[PBE+D3(BJ)] Ga2CS (R3m), (11-20) surface, 3.5 Å film: electron affinity = 3.95 eV
[PBE] Rb2SiF6 (Fm-3m), (110) surface, 12.2 Å film: ionization potential = 7.96 eV
[PET-OMat-S+D3(BJ) (machine-learned potential)] orthorhombic ZrPtSi (No. 62), neutral antisite Si on the Pt sublattice (Si_Pt), vs. pure elements, 24 atoms/cell: defect formation energy = 1.84 eV
[PBEsol] B2 RuAl (110) (No. 221), 12.7 Å thick: density of states within about 0.2 eV of the Fermi level = 0.922 states/eV per atom
[SevenNet-l3i5 (machine-learned potential)] diamond cubic Si (No. 227), neutral interstitial O (Oᵢ), vs. pure elements, 32 atoms/cell: defect formation energy = -1.87 eV
[LDA] rhombohedral ordered HgS₀.₅Te₀.₅ (112̄0) (No. 160), 6.5 Å thick: electron affinity = 4.60 eV
[LDA] rhombohedral ordered In₀.₅Ga₀.₅Se (No. 160), 2D sheet, 2 layers thick (remark: doubtful): ionization potential = 5.61 eV
[r2SCAN+rVV10] orthorhombic PtSi (No. 62): density of states within about 0.2 eV of the Fermi level = 0.211 states/eV per atom
[PBEsol] ScInAl2O6 (R3), neutral Sc vacancy, 40-atom cell, from the pure elements: defect formation energy = 12.57 eV
[PBEsol] trigonal LaYO₃ (112̄0) (No. 156), 5.7 Å thick: electron affinity = 1.32 eV
[PET-OMAD-S (machine-learned potential)] orthorhombic ordered Na₀.₅Li₀.₅H₂N (No. 43) (remark: doubtful: the cell and its end members may not have kept one structure): energy of mixing from NaH2N and LiH2N in the Fddd structure = 14.79 meV/atom
[PBE] Ti2WSi6, (100) film, about 8 Å thick ({001} on the underlying tetragonal axes), with Al for the outermost Si: density of states within about 0.2 eV of the Fermi level = 0.334 states/eV per atom
[PBE0@PBE] monoclinic Al₄N₃F₃ (100) (No. 5), 12.2 Å thick: calculated smallest direct gap = 3.707 eV
[r²SCAN] Ta2Nb2C3 (R3m), (11-20) surface, 6.2 Å film (remark: doubtful: it includes the strain energy of another functional's geometry): surface energy = 3.46 J/m²
[PBE+D3(BJ)] Na₂S, (111)-oriented slab, thickness t ≈ 11 Å: ionization potential = 4.05 eV
[r2SCAN+D3(BJ)] monoclinic W₃S₃TeSe₂ (No. 8), 2D sheet, 1 ML: calculated band gap = 1.74 eV
[PBEsol] B2AsSb (R3m), (11-20) surface, 3.5 Å film: ionization potential = 5.14 eV
[HSE06@PBE] trigonal InAl₂Sb₃ (112̄0) (No. 156), 9.0 Å thick: calculated smallest direct gap = 1.716 eV
[revPBE] orthorhombic Mo₂Re (001) (No. 69), 19.9 Å thick: density of states within about 0.2 eV of the Fermi level = 0.997 states/eV per atom
[HSE06@PBE] rhombohedral MgO₂ (112̄0) (No. 166), 4.8 Å thick: electron affinity = 1.94 eV
[PBEsol] Zn2SiO4 (I-42d), neutral Zn vacancy, 28-atom cell: net spin moment of the cell = 2 μB, largest spin moment on one atom = 0.197 μB
[r²SCAN] Ga3Al3As5Sb (P3m1), Si substituting for Ga (next to 1 As and 3 Sb), 16.7% Si: calculated gap between filled and empty levels = 0.000 eV
[PET-OMat-S (machine-learned potential)] hexagonal NbS₂ (No. 194), Bi incorporated on the Nb sublattice (Bi_Nb), substituted fraction x = 1/8 (remark: doubtful: it includes the strain energy of another functional's geometry): substitution energy = 4.64 eV
[PBEsol] Mg2AsCl (R3m): volume = 25.9 Å³ per atom
[LDA] rhombohedral BeGePAs (112̄0) (No. 160), 9.5 Å thick (remark: doubtful: the gap is so narrow that the bands may be crossed or inverted): calculated smallest direct gap = 0.145 eV
[PBEsol] hexagonal KMo₃S₃ (No. 176), W incorporated on the Mo sublattice (W_Mo), substituted fraction x = 1/12: lattice constant a = 8.746 Å, lattice constant c = 4.401 Å, mean distance from the doped site to its 10 nearest neighbours = 2.606 Å, change in volume per atom = 0.113 %
[PBE] AgAl (R-3m) (remark: doubtful): mean Fermi velocity = 8.521 10⁵ m/s
[rev-vdW-DF2] alpha-PbO (No. 129), 2D sheet, 2 layers thick: mean distance to the nearest neighbour = 2.338 Å, height between the outermost atoms = 7.547 Å, mean spacing of the layers = 5.140 Å
[MACE-MPA-0 (machine-learned potential)] monoclinic ordered YSc₀.₅In₀.₅N₂ (No. 12), neutral vacant In site (Va_In), vs. pure elements, 32 atoms/cell: defect formation energy = 2.88 eV
[PBE] 6H-GeC (P63mc), neutral C-on-Ge antisite (site 1 of 3), 36-atom cell, C-rich: defect formation energy = 3.33 eV
[optB86b-vdW] orthorhombic CoPtGeSi (No. 31): calculated band gap = 0.00 eV
[r2SCAN+D4] Sb2S3 (P-3m1), sheet, 1 layer: ionization potential = 5.96 eV